Calculated properties

| compound | symmetry | case | method | remark | atomic volume [Å³ per atom] |
|---|---|---|---|---|---|
| LiCuAg6O4 | C2 | -2% biaxial strain in the (010) plane | MACE-MPA-0+D3(BJ) (machine-learned potential) | doubtful | 14 |